formula	symmetry	functional	formation energy [eV per atom]
Mn2Pt5Zn	Pbam	DFT (r2SCAN)	-0.60
YIr6B5	C2/m	DFT (r2SCAN)	-0.51
RbNpV2O8	C2/m	r2SCAN+U	-2.62
NbSi	P212121	DFT (r2SCAN)	-0.54
Rb3Pm2HoSe6	C2/m	r2SCAN+rVV10	-2.03
Pb2CeF8	C2/m	r2SCAN+rVV10	-3.26
La6Zn5	Immm	DFT (r2SCAN)	-0.26
Sr2Ir4GaSi3	P-4m2	DFT (r2SCAN)	-0.85
Ta2Nb3B6	Cmmm	DFT (r2SCAN)	-0.85
SrPtBi	Pnma	r2SCAN+rVV10	-0.87
Y2Rh2In	Immm	DFT (r2SCAN)	-0.84
C4H7Cl3O	P21/c	r2SCAN+rVV10	-0.34
V2Rh2C	R-3m	DFT (r2SCAN)	-0.45
ThAsS	P4/nmm	DFT (r2SCAN)	-1.76
Rb2CrBr6	Fm-3m	r2SCAN+U+rVV10	-1.32
SrAgPuCl6	P-31c	r2SCAN+U	-2.11
UAl3C3	P63/mmc	DFT (r2SCAN)	-0.33
C12H12NaO12Y	C2221	r2SCAN+rVV10	-0.99
Tl3Bi2CrS6	C2/m	r2SCAN+rVV10	-0.59
Ag3AuZn4	I4/mmm	DFT (r2SCAN)	-0.09
HfTi4Te8	C2	r2SCAN+rVV10	-0.82
Mg2Au5Ga	I4/mmm	DFT (r2SCAN)	-0.36
K3La3HfSe8	R-3m	r2SCAN+rVV10	-1.96
Cr2TiS4	Cm	DFT (r2SCAN)	-1.21
Eu2RhSbO7	Imma	DFT (r2SCAN)	-2.27
SrCoZnP	P4/nmm	r2SCAN+rVV10	-0.58
Ba2GeSi3O10	P21	DFT (r2SCAN)	-2.93
CdF2·H2O	Cmc21	r2SCAN+rVV10	-1.75
Sr2CaIrO6	I4/m	DFT (r2SCAN)	-2.35
Li4FeAsO6	C2	r2SCAN+U	-2.02
CaMnBr4	C2/m	r2SCAN+U+rVV10	-1.76
ScNi5Al2	I4/mmm	DFT (r2SCAN)	-0.53